Within DD-RSH-CAM, Br at the O position in cubic scandium sesquioxide (Ia-3) is found to have a distance from the Br atom to its nearest neighbour, Sc (charge +1) of 2.40 Å, a displacement of the Br atom from the lattice site (charge +1) of 0.37 Å, a distance from the Br atom to its nearest neighbour, Sc (charge 0) of 2.43 Å, a displacement of the Br atom from the lattice site (charge 0) of 0.37 Å, a distance from the Br atom to its nearest neighbour, Sc (charge -1) of 2.42 Å and a displacement of the Br atom from the lattice site (charge -1) of 0.35 Å.